Simulation summary

At the PBEsol on r2SCAN+rVV10 geometries level, a shorted capacitor of polar (Pca21) Hf0.5Zr0.5O2 (111) between Ru(0001) electrodes (6 cation planes thick, ordered alloy, hcp Ru strained to fit the film, abrupt single-domain model, polarization counted from cubic fluorite, polarized from bottom to top, with one added H atom in the bottom electrode, one per 45 Å², neutral cell) (remark: not checked against measurements) shows a formation energy of the added H (relative to H2 at 0 K, uncorrected) of 0.02 eV.